Calculated properties

r2SCAN gives a scandium dopant on a silicon site in quartz (SiO<sub>2</sub>) (P3<sub>2</sub>21, no. 154) (N↑ − N↓ equivalent to 1 μB at q = 0 and 0 μB at q = -1) (remark: from an extrapolated curve; such barriers missed their lab check, and real ones can be far lower) a classical barrier to hole trapping by the defect in charge state -1, from configuration-coordinate curves of 0.06 eV. r2SCAN predicts that an In atom (bonded to 6 O; 2.90 Å from the defect) at an O vacancy holding two H (charge +2; as one H on metal and a hydroxyl; the missing O was bonded to 2 In, 1 Ga and 1 Zn; nearest metals Ga at 1.7 Å, Zn at 2.0 Å, In at 2.6 Å, In at 2.9 Å and Ga at 3.1 Å) in a-InGaZnO<sub>4</sub> at a low density of 5.53 g/cm³ (remark: such values missed their lab check, which had only other elements; a learned potential made the glass) has a ¹¹⁵In NMR quadrupolar coupling parameter C_Q of -200 MHz and a quadrupolar asymmetry parameter η<sub>Q</sub> of 0.85. rev-vdW-DF2 predicts that the reaction Ru(CH3C(CH)CHC(CH2)CH3)(EtCp)* → Ru(EtCp)* + CH3C(CH)CHC(CH2)CH3* on Ru(10-15) (remark: this method missed its lab check; no saddle, as the path falls straight to the products) has a peak energy of the proposed reaction pathway with respect to the adsorbed reactant of 1.08 eV. PBE0-D3(BJ)/SMD//B3LYP-D4 with no outer waters and a literature proton hydration energy gives the aqueous half-reaction [VO(OH)(H2O)4]⁺ + e⁻ ⇌ [V(OH)3(H2O)3] (remark: the same calculation in ωB97M-V/SMD missed its lab check; the method's mean absolute error on like measurements is 0.38 V) an E⁰ vs. standard hydrogen electrode of -0.04 V. HSE06 ΔSCF on r2SCAN+rVV10 geometries gives a surface Si atom (bonded to 3 Si, and to Hf of the adsorbate; 0.2 Å below the adsorbate-free surface's top heavy atom) beside intact adsorbed HfCp(NMe2)3 on bare Si(100), with buckled dimers (p(2×2)) (coverage 0.85 per nm²) (remark: its lab check passed, but had no case like this; partly dissociated, with a bond stretched by over 18%) a Si 2p3/2 BE (vs. E<sub>vac</sub> of the adsorbate-free surface, one-point calibration to experiment) of 103.63 eV and a Si 2p3/2 binding energy shift relative to the substrate peak of -0.66 eV. HSE06 predicts that I-for-N substitution in a suspended h-BN monolayer (remark: a further charge may be stable) has a q at E<sub>F</sub> = E<sub>VBM</sub> + E<sub>g</sub>/2 of 0.00 e, a q<sub>max</sub> (stable charge states) of 1 e and a minimum stable defect charge q<sub>min</sub> of -1 e. rev-vdW-DF2//r2SCAN+rVV10 predicts that the reaction Br(g) → Br(surface) on initially unpassivated copper (100) surface with bromine adsorbed to an areal density of 1.0 atoms/nm² (1.01 nm² supercell) (remark: r2SCAN+rVV10 missed its lab check) has an average reaction energy from zero to this coverage of -3.21 eV. PBEsol predicts that a rutile TiO<sub>2</sub> supercell (8 formula units) containing 1 oxygen vacancy and 2 Lu substituting for Ti (most stable configuration found, fully relaxed cell, orthorhombic Imm2, parent rutile axes with a ≤ b, monodomain, constant strain, T = 0 K) (remark: the same calculation in r2SCAN+rVV10 missed its lab check; undoped rutile TiO2 comes out much too soft) has a lowest principal value of the static dielectric constant κ of 14.7, an intermediate principal static relative permittivity of 39.7 and a maximum static dielectric eigenvalue ε<sub>max</sub> of 49.4.